First-principles data

DFT-PBEsol run on Ca5Zn2Sb (Fmmm), neutral Ca vacancy (14-fold site), 32-atom cell finished: DOS near E_F (about ±0.4 eV) = 0.846 states/eV per atom
DFT-r2SCAN run on WC-type VC finished: DOS near E_F (about ±0.4 eV) = 0.415 states/eV per atom, spin polarization near E_F = 8.58 %, maximum local spin moment = 0.784 μ_B
DFT-PBEsol run on Pt3Sn4 (#166), neutral platinum-site vacancy (next to 1 Pt and 7 Sn), cell size N_atoms = 28 finished: DOS near E_F (about ±0.4 eV) = 0.371 states/eV per atom
DFT-PBEsol run on Fe7Co (Pmmm), neutral Fe vacancy (site 1 of 5), 32-atom cell finished: DOS near E_F (about ±0.4 eV) = 0.933 states/eV per atom, spin polarization near E_F = 15.24 %, maximum local spin moment = 2.548 μ_B
DFT-r2SCAN run on Pt4Ni (#12) finished: DOS near E_F (about ±0.4 eV) = 0.968 states/eV per atom, spin polarization near E_F = -4.99 %, maximum local spin moment = 1.081 μ_B
DFT-r2SCAN run on Ti3ZnAl (#15) finished: DOS near E_F (about ±0.4 eV) = 0.890 states/eV per atom
r2SCAN+rVV10 run on B2 RhAl (#221), bismuth substitutional on aluminum, 1 out of 16 finished: DOS near E_F (about ±0.4 eV) = 0.467 states/eV per atom
WC run on SrLaAg10 (#47) finished: DOS near E_F (about ±0.4 eV) = 0.495 states/eV per atom
AM05 run on HfZrCN (#119), phosphorus substitutional on carbon, 1 out of 8 finished: DOS near E_F (about ±0.4 eV) = 0.254 states/eV per atom
BEEF-vdW run on Co2Pt2Rh3 (Cm) finished: DOS near E_F (about ±0.4 eV) = 1.406 states/eV per atom, spin polarization near E_F = -14.30 %, maximum local spin moment = 1.870 μ_B
r2SCAN+SOC run on BaCo2Ga9 (#191) finished: DOS near E_F (about ±0.4 eV) = 0.190 states/eV per atom
OFR2 run on LaRhAgGa2 (#67) finished: DOS near E_F (about ±0.4 eV) = 0.540 states/eV per atom
HISS run on CaCuO2 (P4/mmm), Sn substituting for Cu, 12.5% Sn finished: DOS near E_F (about ±0.4 eV) = 0.060 states/eV per atom
mBEEF run on Pd2CuIn (#123) finished: DOS near E_F (about ±0.4 eV) = 0.241 states/eV per atom
mBEEF run on Ru5Pt (#189) finished: DOS near E_F (about ±0.4 eV) = 0.897 states/eV per atom
DFT-PBEsol run on ScZrS3 (#188) finished: DOS near E_F (about ±0.4 eV) = 0.280 states/eV per atom, VRH shear modulus G = 38.35 GPa, modulus of elasticity (Hill average) = 90.03 GPa, single-crystal elastic constant C11 = 75.28 GPa, single-crystal elastic constant C12 = 25.60 GPa, single-crystal elastic constant C13 = 16.44 GPa
DFT-r2SCAN run on TaRh2Al (I4/mmm) finished: DOS near E_F (about ±0.4 eV) = 0.410 states/eV per atom
mBEEF run on Ti5VC3N3 (Pm) finished: DOS near E_F (about ±0.4 eV) = 0.375 states/eV per atom
DFT-HSE06 run on MgIn2Bi (#123) (remark: doubtful) finished: DOS near E_F (about ±0.4 eV) = 0.391 states/eV per atom
DFT-r2SCAN run on Hf2TaS5Te (#156), neutral native hafnium interstitial, cell size N_atoms = 36 finished: DOS near E_F (about ±0.4 eV) = 0.278 states/eV per atom
DFT-PBEsol run on Pd6InSb (#123) finished: DOS near E_F (about ±0.4 eV) = 0.438 states/eV per atom
DFT-PBEsol run on CuAsSe (#62) finished: DOS near E_F (about ±0.4 eV) = 0.166 states/eV per atom
AM05 run on Ba2Sb2O7 (#63) finished: DOS near E_F (about ±0.4 eV) = 0.317 states/eV per atom
r2SCAN+SOC run on LaPdZn (Pnma) finished: DOS near E_F (about ±0.4 eV) = 0.639 states/eV per atom
DFT-HSE06 run on YAlSi (#157), neutral yttrium-site vacancy, cell size N_atoms = 54 finished: DOS near E_F (about ±0.4 eV) = 0.340 states/eV per atom
DFT-r2SCAN run on NbPd14Ag (#123), neutral palladium-site vacancy (site 3 of 5), cell size N_atoms = 32 finished: DOS near E_F (about ±0.4 eV) = 1.026 states/eV per atom
DFT-r2SCAN run on Mg2Rh5CoB2 (P4/mbm) finished: DOS near E_F (about ±0.4 eV) = 0.404 states/eV per atom, spin polarization near E_F = -22.72 %, maximum local spin moment = 2.324 μ_B
HSEsol run on SrPd4Ag (F-43m) finished: DOS near E_F (about ±0.4 eV) = 0.459 states/eV per atom
DFT-HSE06 run on YScPd (P31m), neutral Pd vacancy (9-fold site), 27-atom cell finished: DOS near E_F (about ±0.4 eV) = 0.871 states/eV per atom
DFT-r2SCAN run on ZrPd3Ge2 (#26), titanium substitutional on zirconium, 1 out of 4 finished: DOS near E_F (about ±0.4 eV) = 0.553 states/eV per atom
rev-vdW-DF2 run on Zr5Pb3Sb (P63/mcm), neutral Zr-on-Pb antisite, 36-atom cell finished: DOS near E_F (about ±0.4 eV) = 0.631 states/eV per atom
rev-vdW-DF2 run on BaCaCuO3 (#2), potassium substitutional on barium, 1 out of 6 finished: DOS near E_F (about ±0.4 eV) = 0.104 states/eV per atom